r²SCAN predicts that Ca3ZnO4 (Pmn21) has an elastic stiffness constant C44 of 57.0 GPa, an elastic stiffness constant C55 of 57.8 GPa and an elastic stiffness constant C66 of 11.5 GPa.

r²SCAN gives Ca2Pd2Pt2P3 (I-4m2) an elastic stiffness constant C11 of 188 GPa, an elastic stiffness constant C12 of 88.1 GPa, an elastic stiffness constant C13 of 94.2 GPa, an elastic stiffness constant C33 of 219 GPa, an elastic stiffness constant C44 of 38.9 GPa and an elastic stiffness constant C66 of 37.1 GPa.

r²SCAN predicts that LaScW2C3 (Cm) has an elastic stiffness constant C11 of 267 GPa, an elastic stiffness constant C12 of 109 GPa, an elastic stiffness constant C13 of 127 GPa, an elastic stiffness constant C22 of 241 GPa, an elastic stiffness constant C23 of 75.9 GPa and an elastic stiffness constant C33 of 343 GPa.

r2SCAN+U gives Li2NiO2 (Immm) an elastic stiffness constant C44 of 24.0 GPa, an elastic stiffness constant C55 of 97.3 GPa and an elastic stiffness constant C66 of 38.9 GPa.

r²SCAN predicts that Pd5CdP (P4/mmm) has an elastic stiffness constant C11 of 223 GPa, an elastic stiffness constant C12 of 164 GPa, an elastic stiffness constant C13 of 117 GPa, an elastic stiffness constant C33 of 237 GPa, an elastic stiffness constant C44 of 47.6 GPa and an elastic stiffness constant C66 of 101 GPa.

r2SCAN+rVV10 gives PbO (P63mc) an elastic stiffness constant C11 of 57.2 GPa, an elastic stiffness constant C12 of 57.4 GPa, an elastic stiffness constant C13 of 15.1 GPa, an elastic stiffness constant C33 of 29.9 GPa and an elastic stiffness constant C44 of 11.2 GPa.

r²SCAN predicts that Cd4ZnO5 (I4) has an elastic stiffness constant C16 of 4.3 GPa.

r2SCAN+rVV10 predicts that Hg2PCl2 (C2/m) has an elastic stiffness constant C11 of 70.4 GPa, an elastic stiffness constant C12 of 54.0 GPa, an elastic stiffness constant C13 of 40.8 GPa, an elastic stiffness constant C22 of 79.5 GPa, an elastic stiffness constant C23 of 42.0 GPa and an elastic stiffness constant C33 of 115 GPa.